Computed values

MACE-MPA-0 (machine-learned potential) gives In3PAsBi [#6] a lowest zone-centre optic mode frequency (negative when imaginary) of 24.92 cm^-1. PET-OMAD-S (machine-learned potential) predicts that ordered W0.5Mo0.5N [#25] (+3% biaxial strain parallel to (001), zero out-of-plane strain) has a lowest zone-centre optic mode frequency (negative when imaginary) of 120.9 cm^-1.